First-principles data

C adatom on the Ir(111) surface with an initial CH areal density of 7.8 nm⁻², cell cross-section 1.03 nm^2 / rev-vdW-DF2 (remark: this method missed its lab check on clean surfaces) / E_f (vs. CH4(g), H2(g)) 2.24 eV / shift in adsorption energy vs. the clean surface (positive if weaker) 0.86 eV
a-InGaZnO4 at a low density of 5.53 g/cm³, O atom (bonded to 2 Ga and 1 Zn at 1.84 to 2.05 Å), non-defective cell, melt-quench realization 4 / LAK on r2SCAN geometries (remark: such values missed their lab check; a learned potential made the glass) / C_Q(¹⁷O) 4.54 MHz
Si-I, lattice vacancy, overall spin moment 1 μB when the defect charge is +1, 0 μB when it is 0 / HISS (remark: the spin is unsure; a lower electronic state was found; may be wrong, to judge by measurements; from an extrapolated curve; such values missed their lab check) / relaxation energy in charge state +1, from the equilibrium geometry of charge state 0 0.60 eV / SHR in charge state +1, from the geometry of charge state 0 36
wurtzite AlN, N on the Al site, charge -2, spin 1, about Cs symmetry, nucleus: Al with 4 N at 1.88 to 1.90 Å, 5.41 Å from the atom with the most spin, mean of 2 alike / HSE06 / spin density integrated over the atom's Voronoi cell 0.002 electrons / site-projected net spin of p character (PAW sphere) 0.001 electrons
pristine Ru(0001), reaction Ru(dmbd)(CO)3 → C9H9O3Ru* + H* (by C-H scission; Ru(dmbd)(CO)3 = tricarbonyl(2,3-dimethylbutadiene)ruthenium) at a full inhibitor layer of acetic acid (bound by AcOH → C2H3O2* + ½ H2; 7.6 per nm²), less one molecule per cell,, simulation cell cross-section 1.57 nm² / r2SCAN+rVV10 / Bader charge of the reacting Ru atom at the transition state 0.08 e / Bader charge of the reacting C atom at the transition state -0.07 e / Bader charge of the reacting H atom at the transition state -0.16 e
Ta adatom on free-standing 1L 1H-MoSe2 with one V_Mo point defect / r2SCAN+rVV10 (remark: this method missed its lab check) / depth of the deepest binding site below the free-atom energy (positive if bound) 14.70 eV / lowest-energy-site energy with respect to bulk tantalum -6.40 eV / energy at the global minimum site vs. adatom on the pristine sheet -12.19 eV
the reaction MoO2(CH3)F* → MoO2F* + CH3* on Mo(110) / harmonic transition-state theory on RPBE//rev-vdW-DF2 / 200 °C forward rate constant, log10(k/s⁻¹) 11.0 / 300 °C forward rate constant, log10(k/s⁻¹) 11.4 / 400 °C forward rate constant, log10(k/s⁻¹) 11.7 / log10 of the reverse rate coefficient in s⁻¹ per surface site at 300 °C, for unit coverages of the reacting species 5.1
Si4O5N2 on a Si(001) substrate, Si dangling bond (backed by three Si, a model of the Pb1 centre) with N in place of the Si near the interface, 1.1 Å from interface 2 on the Si side / r2SCAN (remark: one site in one model; shallow levels aren't counted) / Fermi-level-independent charge state within the band gap of Si 0.00 e
a-Ru54Ta36N10, quenched from the melt / r2SCAN on PBEsol geometries (remark: a learned potential made the glass) / rough fraction of the site-projected N(EF) on Ru sites 71 % / rough fraction of the site-projected N(EF) on Ta sites 28 % / rough fraction of the site-projected N(EF) on N sites 1 %
Na3Cu4S4 [Pbam], r2SCAN structure, axes c < a < b / HSE06 / average Fermi velocity 5.60 ×10⁵ m/s
beta-Si3N4 [P63/m], interstitial C, charge -2, on the N site with 3 Si at 1.73 to 1.74 Å / r2SCAN (remark: such values missed their lab check) / defect-induced change in the 1s binding energy of one nitrogen atom 0.8 Å from the center of the defect (initial-state model, relative to the perfect crystal) -2.00 eV / initial-state N 1s ΔBE referenced to the defect-free host (1 atom, distance to defect center 2.6 Å, algebraic minimum over 2 nonequivalent sites at that distance) -1.68 eV / initial-state chemical shift of the nitrogen 1s binding energy, referenced to the perfect lattice, for the atom with the higher value of 2 distinct kinds lying 2.6 Å from the centre of the defect -1.35 eV / defect-induced change in the 1s binding energy of one nitrogen atom 2.7 Å from the center of the defect (initial-state model, relative to the perfect crystal) -0.99 eV / defect-induced change in the 1s binding energy of one nitrogen atom 2.8 Å from the center of the defect (initial-state model, relative to the perfect crystal) -1.56 eV / defect-induced change in the 1s binding energy of one nitrogen atom 3.0 Å from the center of the defect (initial-state model, relative to the perfect crystal) -2.19 eV
baddeleyite (ZrO2), vacancy–C defect pair (v(O)–C(O)), charge -1, spin 1/2, on the O site with 4 Zr at a mean 2.21 Å and the O site with 3 Zr at a mean 2.09 Å, about C1 symmetry, nucleus: Zr with 6 O at 2.04 to 2.28 Å, with the most spin / HSE06 (remark: hardly checked against measurements for such a metal; the orbital term is left out, and may be large; the isotropic part lacks core polarization) / b(⁹¹Zr) (axial hf coupling, A∥ = a + 2b) -15.4 MHz